First-principles data

Task: estimate the r²SCAN result for Ta2NbWCo8 (P-4m2).
Answer: volume 12 Å³/atom

Task: estimate the r²SCAN result for BiBa₂Br (No. 166).
Answer: volume 44 Å³/atom